DFT results

Formula & System & Functional & Remark & Result \\
\hline
breaking of the silicon-silicon bond in SiH(SiH3)2-SiH3 (a molecular model of silicon) by the HF2⁻ ion in water & 4 further explicit waters, etchant at 1 mol/L, an alternative to the lowest path found, associative path & ωB97M-V/C-PCM//B3LYP-D4 & this method missed its lab check; rough, as a constrained structure stands in for a saddle & overall free-energy barrier ΔG‡ (25 °C, largest climb from the reactants or any earlier minimum) 119.0 kJ/mol \\
3C-SiC (F-43m) with O on 3.12% of the Si sites (1.5×10²¹ cm⁻³) & periodic array of neutral dopants, at the undoped r2SCAN lattice, site symmetry mm2, no spin-orbit coupling & TASK on r2SCAN geometries & not checked against measurements & computed centroid of the second-lowest majority-spin impurity band in the band gap, measured from the valence band maximum 0.54 eV; computed E_min − E_VBM of the second-lowest majority-spin impurity band in the gap 0.42 eV; computed E_top − E_VBM of the second-lowest majority-spin impurity band in the gap 0.72 eV; occupation of the second majority-spin in-gap impurity band counted up from the lowest 100 %; second-lowest majority-spin in-gap impurity-band weight on O 23 %; share of the second-lowest majority-spin intragap impurity band carried by the host atoms adjacent to the O dopant 43 % \\
wurtzite Al0.75Sc0.25N:Hf with 6.25% cation-site substitution and 2.08% of cation sites vacant for charge compensation & (0001) film at -1% biaxial strain, one quasi-random Al32Sc12Hf3N48 cell, lowest unconstrained path found for polarization reversal in 48 formula units & LDA & not checked against measurements & polarization switching barrier 62.7 meV per formula unit \\
splitting of surface-bound SiHCl3 into adsorbed SiCl3 and one hydrogen adatom on the silicon-terminated (111) face of NiSi2 precovered with 15.6 nickel atoms per square nanometer & 1.15 nm² cell & harmonic transition-state theory on r2SCAN+rVV10//rev-vdW-DF2 & the same calculation in rev-vdW-DF2 missed its lab check on clean surfaces' barriers; only an estimate, as no saddle converged; may be too fast, as any rise to the separated fragments isn't counted; a reactant or product has no intact minimum & log₁₀(k_−1/s⁻¹), reverse step, per site with θ = 1 for each reacting adsorbate, T = 300 °C 12.6 \\
third transition state in the aqueous cleavage of the Si-Si bond of SiH(OH)2-SiH3 (a cluster model of silicon) by water (helped by NH3) & 3 further explicit waters, etchant at 1 mol/L, associative path; at this point: Si-Si breaks & ωB97M-V/SMD//B3LYP-D4 & - & Si-Si Wiberg bond order (bond to the leaving group) 0.38; IAO charge on the central Si atom 1.53 e; net atomic charge of the leaving Si from IAO population analysis -0.19 e \\
Sn2 on θ-TaN(0001) terminated by a full NH layer in place of the next N & lowest form found, unreacted with the surface & PBEsol & the same calculation in r2SCAN+rVV10 missed its lab check; an idealized termination & Eb/n relative to isolated adatoms (positive = attractive) -0.43 eV; E_detach (one atom to an isolated adatom) -0.85 eV \\
phosphorus-doped β-Ga2O3 (C2/m) at a doping level of 6.3×10²⁰ cm⁻³ (1.67% of the gallium sites) & periodic array of neutral dopants, site beside 4 O, at the undoped r2SCAN lattice, site symmetry m, no spin-orbit coupling & LAK on r2SCAN geometries & the same calculation in HSE06 missed its lab check & optical (conductivity) effective mass of electrons in the a direction (undoped host, RBA, same carrier density) 0.468 m0; rigid-band optical effective mass of the undoped host along the b axis at the same electron density 0.453 m0; electron optical effective mass perpendicular to both a and b from the rigid bands of the pristine host at equal carrier density 0.449 m0 \\
AlN (aluminum nitride) & substitutional Sr impurity at the Al site (SrAl), charge +2, spin 3/2, about Cs symmetry, nucleus: Al with 4 N at 1.85 to 1.92 Å, 1.92 Å from the atom with the most spin, mean of 2 alike & PBEsol on HSE06 geometries & the ground state is unsure; the isotropic part lacks core polarization & isotropic ²⁷Al HFCC -6.17 MHz; axial part b of the aluminum-27 hyperfine interaction (A∥ = A_iso + 2b) 0.20 MHz \\
amorphous 3:1:2 indium-gallium-zinc oxide & O atom (neighbours Zn at 1.96 Å (which has 5 O), In at 2.10 Å (6 O), In at 2.22 Å (6 O)), defect-free, quenched sample 6, 1 eV broadening, energy scale calibrated to ZnO's measured peak & r2SCAN with a full core hole & such values missed their lab check; a learned potential made the glass & X-ray absorption onset E_onset at the O K edge (0.25 Mb criterion) 531.00 eV; intensity-weighted mean energy of the O K-edge absorption (528–548 eV) 538.45 eV; location of the 1st of 3 maxima in the O K-edge absorption cross-section 533.6 eV; energy position of oxygen K-edge XANES peak 2 of 3 537.7 eV; hν at O K-edge XAS peak 3 of 3 541.6 eV \\
hydroxylated m-HfO2(-111) with terminal and bridging OH coverages of 2.3 and 2.3 nm⁻² & surface Hf atom (bonded to 6 O, and to I of the adsorbate; 1.8 Å below the adsorbate-free surface's top heavy atom; one of 2 alike) beside reacted SiI4 (split into I3Si (on Hf and O) and I (on Hf)), coverage 0.76 per nm² & r2SCAN on r2SCAN+rVV10 geometries & other products may be lower & ground-state partial charge on Hf from Bader analysis 2.62 e; Bader charge on core-ionised Hf, counting the hole's positive charge 2.70 e; range of initial-state Hf 4f7/2 core-level shifts among like atoms (max − min) 0.27 eV \\
HfO2 on InGaZn4O7 (both amorphous) & O atom (bonded to 3 Hf at 2.02 to 2.38 Å and 1 Zn at 2.04 Å; 1.4 Å from the defect's centre; 3.5 Å into the amorphous HfO2 from the interface) at an O vacancy (charge +2; 3.1 Å into the amorphous HfO2 from the interface) in a stack & HSE06 ΔSCF & atoms' shifts narrowly missed their lab check; one small model of the interface; includes a wider rearrangement of the stack & O 1s chemical shift from the average binding energy in the bulk-like region of the amorphous HfO2 in the absence of the defect 0.95 eV \\
bare W(110) & O atom (bonded to C, and to 2 W of the surface) of intact adsorbed butanal, coverage 0.88 per nm² & RPBE ΔSCF on r2SCAN+rVV10 geometries & its lab check passed, but had no case like this & O 1s binding energy (referenced to the Fermi level, calibrated to one measured line) 531.50 eV \\